Simulation summary

[MACE-MPA-0 (machine-learned potential)] ordered Ba0.5Ca0.5HfO3 (P4/mmm, No. 123): formation energy from the elements = -3.47 eV atom⁻¹
[SevenNet-l3i5 (machine-learned potential)] h-MgO, hexagonal wurtzite as starting point: formation energy from the elements = -2.66 eV atom⁻¹; vs lab value: MgO (periclase, Fm-3m): formation enthalpy = -601.5 kJ/mol (298 K, assessed for consistency with phase equilibria)
[DFT (PBE)] SnSi5 (Amm2, No. 38): bulk elastic modulus = 75 GPa
[WC] SrAg2Si2 (I4/mmm, No. 139): density of states N(E) averaged over approximately E_F ± 0.2 eV = 0.297 states/eV per atom
[rSCAN] cubic SrTiO3 (Pm-3m), +2% uniaxial strain along [110], other dimensions held: E_strained − E_unstrained = 4.557 meV atom⁻¹, uniaxial stress σ (positive in tension) = 6.756 GPa
[DFT (PBEsol)] Ga3NSb2 (I-4m2, No. 119): mass density = 5.950 g/cm3, average nearest-neighbor distance ⟨d_NN⟩ = 2.347 Å, lattice parameter a = 3.901 Å, cell parameter along the c axis = 17.12 Å, mean N-site bond distance (CN = 4) = 2.128 Å
[DFT (r2SCAN)] VSe2, ultrathin sheet: WF = 5.35 eV
[DFT (r2SCAN)] Ta2IrCo5 (Amm2, No. 38): density of states N(E) averaged over approximately E_F ± 0.2 eV = 0.770 states/eV per atom
[PET-OMat-S (machine-learned potential)] Pb2HfZrS6 (Pmm2): formation energy from the elements = -1.03 eV atom⁻¹
[DFT (r2SCAN)] Ga2SeS, sheet, -2% biaxial strain in its plane (remark: doubtful): ionization potential = 6.26 eV
[DFT (LDA)] Ge5C3 (P3m1), at 12 GPa: density of states N(E) averaged over approximately E_F ± 0.2 eV = 0.244 states/eV per atom
[PET-OMat-S+D3(BJ) (machine-learned potential)] CdMnSeTe (R3m, No. 160) (remark: not the ground state): cell volume per atom = 29.2 Å³ per atom
[DFT (PBE)] Au2AlPbO4 (P-6m2, No. 187), biaxially strained by +3% in the (0001) plane: calculated E_gap = 0.00 eV
[DFT (PBEsol)] LaAl3C3 (P63/mmc, No. 194): stiffness matrix element C33 = 320.8 GPa, stiffness matrix element C44 = 127.7 GPa, polycrystalline Poisson's ratio ν (Hill average) = 0.185, longitudinal wave speed c_L in a polycrystal = 8.198 km s⁻¹, S-wave velocity of the polycrystalline material = 5.098 km s⁻¹, Debye temperature derived from elastic moduli = 706.0 K
[DFT (PBEsol)] ordered Si0.1Ge0.9 (Imm2, No. 44): calculated E_g^dir = 0.236 eV
[WC] TlGaSSe, ultrathin sheet (remark: without LO-TO splitting): highest-frequency Γ mode without LO–TO splitting = 272 cm^-1